We ran AM05 on a Pd substitutional on Pt in Pt3Bi2Se2 in I213 (1/12 substitution) and found that its electronic DOS in a window of about ±0.4 eV centered on the Fermi energy is 0.267 states/eV per atom.